Calculated properties

Compound	Symmetry	System	Theory	Remark	Result	measured
Mg<sub>2</sub>TiSiO<sub>6</sub>	R3	-	rigid-ion Morse (force field)	-	elastic tensor component C<sub>44</sub> 56.36 GPa; VRH Poisson's ratio 0.306; longitudinal sound speed in the polycrystalline material 8.741 km s⁻¹; transverse acoustic velocity v<sub>T</sub> in polycrystalline form 4.624 km s⁻¹; Debye temperature from elastic wave velocities 716.6 K	-
copper (Cu)	Fm-3m	-	DFT (r2SCAN)	-	elastic tensor component C<sub>44</sub> 91.97 GPa; VRH Poisson's ratio 0.343; longitudinal sound speed in the polycrystalline material 5.107 km s⁻¹; transverse acoustic velocity v<sub>T</sub> in polycrystalline form 2.497 km s⁻¹; Debye temperature from elastic wave velocities 370.3 K	C44 75.3 GPa (cubic, single crystal, 298 K, adiabatic), Poisson's ratio 0.34 (fcc, 293 K), longitudinal speed of sound 4560 m/s, transverse speed of sound 2320 m/s (A1 (fcc)), Debye temperature 343 K (low-temperature value)
YAg<sub>2</sub>	P6/mmm	-	MACE-MPA-0 (machine-learned potential)	-	elastic tensor component C<sub>44</sub> 17.94 GPa; VRH Poisson's ratio 0.360; longitudinal sound speed in the polycrystalline material 3.251 km s⁻¹; transverse acoustic velocity v<sub>T</sub> in polycrystalline form 1.522 km s⁻¹; Debye temperature from elastic wave velocities 180.7 K	-
Zn<sub>3</sub>SeTe<sub>2</sub>	P3m1	-	PET-OMAD-S (machine-learned potential)	-	elastic tensor component C<sub>44</sub> 21.33 GPa	-
AlWN<sub>2</sub>	P-3m1	-	PET-OMat-S (machine-learned potential)	-	elastic tensor component C<sub>44</sub> 201.7 GPa; VRH Poisson's ratio 0.236; longitudinal sound speed in the polycrystalline material 7.368 km s⁻¹; transverse acoustic velocity v<sub>T</sub> in polycrystalline form 4.334 km s⁻¹; Debye temperature from elastic wave velocities 678.2 K	-
SnHgS<sub>2</sub>	P4/mmm	-	MACE-MPA-0 (machine-learned potential)	-	elastic tensor component C<sub>44</sub> 14.93 GPa	-
GeSc<sub>2</sub>Se<sub>2</sub>Te<sub>2</sub>	R3m	-	PET-MAD-S 1.6 (machine-learned potential)	-	elastic tensor component C<sub>44</sub> 3.54 GPa	-
InAlAsBi	R3m	-	SevenNet-l3i5 (machine-learned potential)	-	elastic tensor component C<sub>44</sub> 12.57 GPa; VRH Poisson's ratio 0.340; longitudinal sound speed in the polycrystalline material 3.295 km s⁻¹; transverse acoustic velocity v<sub>T</sub> in polycrystalline form 1.623 km s⁻¹; Debye temperature from elastic wave velocities 171.1 K	-
InAlSe<sub>3</sub>	R-3	-	DFT (PBEsol)	-	elastic tensor component C<sub>44</sub> 18.44 GPa; VRH Poisson's ratio 0.342; longitudinal sound speed in the polycrystalline material 4.359 km s⁻¹; transverse acoustic velocity v<sub>T</sub> in polycrystalline form 2.137 km s⁻¹; Debye temperature from elastic wave velocities 252.0 K	-
RbNiP<sub>3</sub>O<sub>9</sub>	R3	-	MACE-MPA-0 (machine-learned potential)	-	elastic tensor component C<sub>44</sub> 34.92 GPa; VRH Poisson's ratio 0.191; longitudinal sound speed in the polycrystalline material 5.177 km s⁻¹; transverse acoustic velocity v<sub>T</sub> in polycrystalline form 3.201 km s⁻¹; Debye temperature from elastic wave velocities 420.1 K	-
IrRuCo<sub>2</sub>	P4/mmm	-	PET-OMat-S (machine-learned potential)	-	elastic tensor component C<sub>44</sub> 195.2 GPa; VRH Poisson's ratio 0.238; longitudinal sound speed in the polycrystalline material 5.477 km s⁻¹; transverse acoustic velocity v<sub>T</sub> in polycrystalline form 3.212 km s⁻¹; Debye temperature from elastic wave velocities 458.1 K	-
Li8SnO6	P63cm	-	PET-OMat-S (machine-learned potential)	-	elastic tensor component C<sub>44</sub> 51.07 GPa; VRH Poisson's ratio 0.250; longitudinal sound speed in the polycrystalline material 6.542 km s⁻¹; transverse acoustic velocity v<sub>T</sub> in polycrystalline form 3.775 km s⁻¹; Debye temperature from elastic wave velocities 575.8 K	-
RbN<sub>2</sub>	I4/mmm	-	PET-OMAD-S (machine-learned potential)	-	elastic tensor component C<sub>44</sub> 3.26 GPa; VRH Poisson's ratio 0.272	-
zinc germanium nitride (ZnGeN<sub>2</sub>)	R-3m	-	PET-OMat-S (machine-learned potential)	-	elastic tensor component C<sub>44</sub> 23.36 GPa; VRH Poisson's ratio 0.341; longitudinal sound speed in the polycrystalline material 6.378 km s⁻¹; transverse acoustic velocity v<sub>T</sub> in polycrystalline form 3.132 km s⁻¹; Debye temperature from elastic wave velocities 488.4 K	-
Co<sub>3</sub>IrSi<sub>4</sub>	R3	-	MACE-MPA-0 (machine-learned potential)	-	elastic tensor component C<sub>44</sub> 116.6 GPa; VRH Poisson's ratio 0.301; longitudinal sound speed in the polycrystalline material 6.823 km s⁻¹; transverse acoustic velocity v<sub>T</sub> in polycrystalline form 3.639 km s⁻¹; Debye temperature from elastic wave velocities 536.8 K	-
Ga<sub>8</sub>P<sub>3</sub>NAs<sub>4</sub>	R3m	-	DFT (r2SCAN)	doubtful	elastic tensor component C<sub>44</sub> 46.73 GPa; VRH Poisson's ratio 0.246; Vickers hardness (empirical model) 7.700 GPa; longitudinal sound speed in the polycrystalline material 5.530 km s⁻¹; transverse acoustic velocity v<sub>T</sub> in polycrystalline form 3.208 km s⁻¹; Debye temperature from elastic wave velocities 389.2 K	-
Cd3Be3SSe5	P3m1	-	SevenNet-l3i5+D3(BJ) (machine-learned potential)	-	elastic tensor component C<sub>44</sub> 5.39 GPa; VRH Poisson's ratio 0.397; longitudinal sound speed in the polycrystalline material 3.869 km s⁻¹; transverse acoustic velocity v<sub>T</sub> in polycrystalline form 1.601 km s⁻¹; Debye temperature from elastic wave velocities 193.2 K	-
Hf	Fm-3m	-	WC	-	elastic tensor component C<sub>44</sub> 67.10 GPa; VRH Poisson's ratio 0.313; longitudinal sound speed in the polycrystalline material 3.555 km s⁻¹; transverse acoustic velocity v<sub>T</sub> in polycrystalline form 1.856 km s⁻¹; Debye temperature from elastic wave velocities 221.5 K	Hf (P63/mmc): longitudinal speed of sound 3.86 km/s (ultrasonic); Hf (hcp, P63/mmc): Poisson's ratio 0.289, transverse speed of sound 2000 m/s; Hf (phase not stated): Debye temperature 252 K (low-temperature limit, approximate)
Al<sub>4</sub>P<sub>3</sub>N	P-43m	-	DFT (PBE)	-	elastic tensor component C<sub>44</sub> 72.08 GPa; VRH Poisson's ratio 0.261; Vickers hardness (empirical model) 8.520 GPa; longitudinal sound speed in the polycrystalline material 8.318 km s⁻¹; transverse acoustic velocity v<sub>T</sub> in polycrystalline form 4.733 km s⁻¹; Debye temperature from elastic wave velocities 601.0 K	-
Ag<sub>8</sub>O<sub>3</sub>S	P-42m	-	MACE-MPA-0 (machine-learned potential)	doubtful: it relaxed to a cell whose proportions differ from the given one's by over 8%	elastic tensor component C<sub>44</sub> 3.46 GPa	-
Ru<sub>2</sub>Co<sub>5</sub>Ni	P4/mmm	-	PET-OMat-S (machine-learned potential)	-	elastic tensor component C<sub>44</sub> 162.8 GPa; VRH Poisson's ratio 0.245; longitudinal sound speed in the polycrystalline material 5.679 km s⁻¹; transverse acoustic velocity v<sub>T</sub> in polycrystalline form 3.299 km s⁻¹; Debye temperature from elastic wave velocities 481.6 K	-
Bi<sub>3</sub>SbSe<sub>6</sub>	R-3m	-	MACE-MPA-0+D3(BJ) (machine-learned potential)	-	elastic tensor component C<sub>44</sub> 17.61 GPa	-
potassium tetrafluorogallate (KGaF<sub>4</sub>)	I-4m2	-	PET-MAD-S 1.6+D3(BJ) (machine-learned potential)	-	elastic tensor component C<sub>44</sub> 17.95 GPa	-
Ta<sub>4</sub>TiNbC<sub>2</sub>N<sub>4</sub>	P3m1	-	MACE-MPA-0 (machine-learned potential)	-	elastic tensor component C<sub>44</sub> 40.67 GPa	-
YGaAl<sub>2</sub>N<sub>4</sub>	P-42m	-	PET-OMat-S (machine-learned potential)	-	elastic tensor component C<sub>44</sub> 67.15 GPa; VRH Poisson's ratio 0.332; longitudinal sound speed in the polycrystalline material 7.271 km s⁻¹; transverse acoustic velocity v<sub>T</sub> in polycrystalline form 3.648 km s⁻¹; Debye temperature from elastic wave velocities 521.9 K	-
ordered W<sub>0.5</sub>Mo<sub>0.5</sub>STe	P-6m2	-	rVV10	doubtful	elastic tensor component C<sub>44</sub> 16.18 GPa; VRH Poisson's ratio 0.310	-
Ca<sub>3</sub>Ag<sub>2</sub>	P4/mbm	-	SevenNet-l3i5 (machine-learned potential)	-	elastic tensor component C<sub>44</sub> 18.80 GPa; VRH Poisson's ratio 0.332; longitudinal sound speed in the polycrystalline material 3.606 km s⁻¹; transverse acoustic velocity v<sub>T</sub> in polycrystalline form 1.806 km s⁻¹; Debye temperature from elastic wave velocities 195.3 K	-
barium orthoplumbate (Ba<sub>2</sub>PbO<sub>4</sub>)	I4/mmm	on the lattice of Ba2SnO4	CHGNet 0.3.0 (machine-learned potential)	-	elastic tensor component C<sub>44</sub> 27.35 GPa; VRH Poisson's ratio 0.373; longitudinal sound speed in the polycrystalline material 4.843 km s⁻¹; transverse acoustic velocity v<sub>T</sub> in polycrystalline form 2.182 km s⁻¹; Debye temperature from elastic wave velocities 284.4 K	-
TiNbCo6	P4/mmm	-	MACE-MPA-0 (machine-learned potential)	-	elastic tensor component C<sub>44</sub> 135.7 GPa	-
Fe<sub>4</sub>Co<sub>3</sub>Ni	I4/mmm	-	PET-OMat-S (machine-learned potential)	-	elastic tensor component C<sub>44</sub> 116.6 GPa; VRH Poisson's ratio 0.380; longitudinal sound speed in the polycrystalline material 5.220 km s⁻¹; transverse acoustic velocity v<sub>T</sub> in polycrystalline form 2.300 km s⁻¹; Debye temperature from elastic wave velocities 342.8 K	-
Sn2GeSi	P-4m2	-	vdW-DF2	-	elastic tensor component C<sub>44</sub> 31.18 GPa; VRH Poisson's ratio 0.203; Vickers hardness (empirical model) 3.871 GPa; longitudinal sound speed in the polycrystalline material 3.977 km s⁻¹; transverse acoustic velocity v<sub>T</sub> in polycrystalline form 2.428 km s⁻¹; Debye temperature from elastic wave velocities 250.7 K	-
YScN<sub>2</sub>	P4/mmm	-	optB86b-vdW	-	elastic tensor component C<sub>44</sub> 139.2 GPa; VRH Poisson's ratio 0.196; longitudinal sound speed in the polycrystalline material 8.450 km s⁻¹; transverse acoustic velocity v<sub>T</sub> in polycrystalline form 5.197 km s⁻¹; Debye temperature from elastic wave velocities 725.6 K	-